güggenite (MgCu₂O₃), +1% [100] uniaxial strain; PBEsol+DMFT; largest lasting moment of a d shell in the paramagnet: 0.857 μB; largest instantaneous moment of a d shell: 0.938 μB
ordered MnSe₀.₅Te₀.₅ [Pmmn]; DFT-r2SCAN (remark: not the ground state); energy of formation: -0.66 eV/atom